Computed values

Formula & Space group & Theory & D(EF) [per eV per atom] \\
\hline
cubic MgPtCuAl & F-43m, #216 & DFT-r2SCAN & 0.28 \\
orthorhombic YFe5B2 & Immm, #71 & DFT-r2SCAN & 0.37 \\